Simulation summary

a-Si3N4 with 4.3 NH2/nm² and 4.3 NH/nm², reaction [C5H7O2]* + Ru(cymene)(chd) → [C5H7O2]Ru(cymene)* + chd (Ru(cymene)(chd) = (1,3-cyclohexadiene)(p-cymene)ruthenium) at a full inhibitor layer of acetylacetone (enol) (bound by Hacac + NH2* → C5H7O2* + NH3; 3.4 per nm²), less one molecule per cell,, in-plane cell area 1.16 nm², pressure of the gas 10 Pa; transition-state theory on r2SCAN+rVV10 (remark: not checked against measurements; a spectator ligand has slipped on or left its metal; crowded by its periodic images; from a constrained structure, not a true saddle; its edge-sharing tetrahedra may be unusually reactive; one patch of a glass that a learned potential made; the products lie above the transition state; the slab has a lower form; with estimated vibrations); common logarithm of the net per-site reaction rate in s⁻¹ at 150 °C, competition from other reactions ignored: -25.1; common logarithm of the net per-site reaction rate in s⁻¹ at 250 °C, competition from other reactions ignored: -20.3; common logarithm of the net per-site reaction rate in s⁻¹ at 350 °C, competition from other reactions ignored: -17.1
amorphous SiO2 with 4.1 OH per 100 Å² of surface, reaction [C2H3O2]* + MoO2Cl2 → Cl* + [C2H3O2]MoO2Cl at a full inhibitor layer of acetic acid (bound by AcOH + OH* → C2H3O2* + H2O; 3.4 per nm²), in-plane cell area 1.45 nm², pressure of the gas 10 Pa; transition-state theory on optB88-vdW//r2SCAN+rVV10 (remark: not checked against measurements; a higher saddle may lie on the way; an unconfirmed saddle; one patch of a glass that a learned potential made; the by-product is still bonded; the slab has a lower form; with estimated vibrations); common logarithm of the net per-site reaction rate in s⁻¹ at 250 °C, competition from other reactions ignored: -8.1; common logarithm of the net per-site reaction rate in s⁻¹ at 400 °C, competition from other reactions ignored: -6.5; common logarithm of the net per-site reaction rate in s⁻¹ at 550 °C, competition from other reactions ignored: -5.4